{"formula": "aminated m-HfO2(001) with 3.8 bridging NH2/nm² and 3.8 bridging OH/nm²", "case": "MoO2Cl2 adsorbed on a full inhibitor layer of aniline (bound by aniline + NH2* → C6H6N* + NH3; 3.8 per nm²), less one molecule per cell,, surface cell area 1.06 nm²", "xc": "transition-state theory on ωB97M-V//r2SCAN+rVV10", "remark": "not checked against measurements; the slab has a lower form; with estimated vibrations", "Arrhenius Ea for molecular desorption at 400 °C [eV]": 1.72, "log10(k_des/s⁻¹) for molecular desorption at 250 °C": 2.0, "log10(k_des/s⁻¹) for molecular desorption at 400 °C": 5.7, "log10(k_des/s⁻¹) for molecular desorption at 550 °C": 8.1}
{"formula": "bare amorphous Al2O3", "case": "tricarbonyl(2,3-dimethylbutadiene)ruthenium adsorbed, 1.11 nm² cell", "xc": "transition-state theory on rev-vdW-DF2//r2SCAN+rVV10", "remark": "this method missed its lab check on desorption; one patch of a glass that a learned potential made", "Arrhenius Ea for molecular desorption at 250 °C [eV]": 0.95, "log10(k_des/s⁻¹) for molecular desorption at 150 °C": 8.1, "log10(k_des/s⁻¹) for molecular desorption at 250 °C": 10.3, "log10(k_des/s⁻¹) for molecular desorption at 350 °C": 11.7, "log10(k_des/s⁻¹) for molecular desorption at 450 °C": 12.7}
{"formula": "amorphous SiO2 surface bearing 4.1 OH groups per nm²", "case": "MoCl5 adsorbed on a full inhibitor layer of (dimethylamino)dimethyl(octyl)silane (bound by SiMe2(nOct)(NMe2) + H* → SiC10H23* + C2H7N; 2.8 per nm²), less one molecule per cell,, surface cell area 1.45 nm²", "xc": "transition-state theory on r2SCAN+rVV10", "remark": "not checked against measurements; a better pose may have been missed; one patch of a glass that a learned potential made; the reference layer relaxed to a lower form; the slab has a lower form; with estimated vibrations", "Arrhenius Ea for molecular desorption at 400 °C [eV]": 0.52, "log₁₀ of the Arrhenius prefactor for desorption of the intact molecule, in s⁻¹, at 400 °C": 16.5, "log10(k_des/s⁻¹) for molecular desorption at 250 °C": 11.5, "log10(k_des/s⁻¹) for molecular desorption at 400 °C": 12.7}
{"formula": "bare Ir(111) slab", "case": "MoO2Cl2 adsorbed on a full inhibitor layer of aniline (bound by aniline → aniline*; 1.3 per nm²), less one molecule per cell,, surface cell area 1.59 nm²", "xc": "transition-state theory on optB88-vdW//r2SCAN+rVV10", "remark": "not checked against measurements; a better pose may have been missed; with estimated vibrations", "Arrhenius Ea for molecular desorption at 400 °C [eV]": 2.02, "log10(k_des/s⁻¹) for molecular desorption at 250 °C": -1.6, "log10(k_des/s⁻¹) for molecular desorption at 400 °C": 2.8, "log10(k_des/s⁻¹) for molecular desorption at 550 °C": 5.5}
{"formula": "bare Cu(111) slab", "case": "(1-ethyl-1,4-cyclohexadiene)(ethylbenzene)ruthenium adsorbed on a full inhibitor layer of 3-hexyne (bound by hexyne → C6H9* + ½ H2; 2.7 per nm²), less one molecule per cell,, surface cell area 1.48 nm²", "xc": "transition-state theory on r2SCAN+rVV10", "remark": "not checked against measurements; with estimated vibrations", "Arrhenius Ea for molecular desorption at 250 °C [eV]": 0.98, "log₁₀ of the Arrhenius prefactor for desorption of the intact molecule, in s⁻¹, at 250 °C": 19.1, "log10(k_des/s⁻¹) for molecular desorption at 150 °C": 7.4, "log10(k_des/s⁻¹) for molecular desorption at 250 °C": 9.6, "log10(k_des/s⁻¹) for molecular desorption at 350 °C": 11.1}
{"formula": "bare Ru(10-10) slab", "case": "MoOCl4 adsorbed, surface cell area 0.92 nm²", "xc": "transition-state theory on r2SCAN+rVV10", "remark": "a bond of the adsorbed molecule is much longer than in the gas; r2SCAN+rVV10's magnetism here may be an artefact", "Arrhenius Ea for molecular desorption at 250 °C [eV]": 6.23, "log₁₀ of the Arrhenius prefactor for desorption of the intact molecule, in s⁻¹, at 250 °C": 18.1, "log10(k_des/s⁻¹) for molecular desorption at 150 °C": -56.1, "log10(k_des/s⁻¹) for molecular desorption at 250 °C": -41.9, "log10(k_des/s⁻¹) for molecular desorption at 350 °C": -32.3, "log10(k_des/s⁻¹) for molecular desorption at 450 °C": -25.3}
{"formula": "TiN(100) (clean surface)", "case": "bis(cyclopentadienyl)cobalt adsorbed, surface cell area 1.16 nm²", "xc": "transition-state theory on optB88-vdW//r2SCAN+rVV10", "remark": "not checked against measurements", "Arrhenius Ea for molecular desorption at 250 °C [eV]": 0.85, "log10(k_des/s⁻¹) for molecular desorption at 150 °C": 6.8, "log10(k_des/s⁻¹) for molecular desorption at 250 °C": 8.8, "log10(k_des/s⁻¹) for molecular desorption at 350 °C": 10.0, "log10(k_des/s⁻¹) for molecular desorption at 450 °C": 11.0}
{"formula": "bare Mo(110) slab", "case": "MoCl5 adsorbed on a full inhibitor layer of FC6H4NH2 (bound by FC6H4NH2 → C6H5NF* + ½ H2; 2.6 per nm²), less one molecule per cell,, surface cell area 1.54 nm²", "xc": "transition-state theory on r2SCAN+rVV10", "remark": "not checked against measurements; its electronic state is in doubt; with estimated vibrations", "Arrhenius Ea for molecular desorption at 400 °C [eV]": 5.19, "log₁₀ of the Arrhenius prefactor for desorption of the intact molecule, in s⁻¹, at 400 °C": 18.1, "log10(k_des/s⁻¹) for molecular desorption at 250 °C": -31.9, "log10(k_des/s⁻¹) for molecular desorption at 400 °C": -20.8, "log10(k_des/s⁻¹) for molecular desorption at 550 °C": -13.7}
{"formula": "bare W(110) slab", "case": "tetrakis(dimethylamido)hafnium adsorbed on a full inhibitor layer of 1-hexene (bound by BuCHCH2 → C6H11* + ½ H2; 3.4 per nm²), less one molecule per cell,, surface cell area 1.48 nm²", "xc": "transition-state theory on optB88-vdW//r2SCAN+rVV10", "remark": "not checked against measurements; with estimated vibrations", "Arrhenius Ea for molecular desorption at 250 °C [eV]": 1.04, "log10(k_des/s⁻¹) for molecular desorption at 150 °C": 6.7, "log10(k_des/s⁻¹) for molecular desorption at 250 °C": 9.1, "log10(k_des/s⁻¹) for molecular desorption at 350 °C": 10.7}
{"formula": "amorphous InGaZnO4 with 6.9 OH per nm²", "case": "methoxo(methyl)bis(methylcyclopentadienyl)hafnium adsorbed, 1.16 nm² cell", "xc": "transition-state theory on HSE06-D3(BJ)//r2SCAN+rVV10", "remark": "not checked against measurements; one patch of a glass that a learned potential made; the slab has a lower form", "Arrhenius Ea for molecular desorption at 250 °C [eV]": 1.51, "log10(k_des/s⁻¹) for molecular desorption at 150 °C": 4.2, "log10(k_des/s⁻¹) for molecular desorption at 250 °C": 7.6, "log10(k_des/s⁻¹) for molecular desorption at 350 °C": 9.9, "log10(k_des/s⁻¹) for molecular desorption at 450 °C": 11.6}
{"formula": "F/NH-terminated amorphous Si3N4 (4.3 F nm⁻², 4.3 NH nm⁻²)", "case": "(1-ethyl-1,4-cyclohexadiene)(ethylbenzene)ruthenium adsorbed, surface cell area 1.16 nm²", "xc": "transition-state theory on optB88-vdW//r2SCAN+rVV10", "remark": "not checked against measurements; crowded by its periodic images; one patch of a glass that a learned potential made; the slab has a lower form", "Arrhenius Ea for molecular desorption at 250 °C [eV]": 1.10, "log10(k_des/s⁻¹) for molecular desorption at 150 °C": 5.1, "log10(k_des/s⁻¹) for molecular desorption at 250 °C": 7.7, "log10(k_des/s⁻¹) for molecular desorption at 350 °C": 9.4, "log10(k_des/s⁻¹) for molecular desorption at 450 °C": 10.6}
{"formula": "Si(100)-(2×1), with one Cl on each dimer atom", "case": "(1-ethyl-1,4-cyclohexadiene)(ethylbenzene)ruthenium adsorbed, 1.18 nm² cell", "xc": "transition-state theory on HSE06-D3(BJ)//r2SCAN+rVV10", "remark": "not checked against measurements; an electron probably moves on adsorption; crowded by its periodic images; its electronic state is in doubt", "Arrhenius Ea for molecular desorption at 250 °C [eV]": 0.63, "log10(k_des/s⁻¹) for molecular desorption at 150 °C": 10.6, "log10(k_des/s⁻¹) for molecular desorption at 250 °C": 12.0, "log10(k_des/s⁻¹) for molecular desorption at 350 °C": 13.0}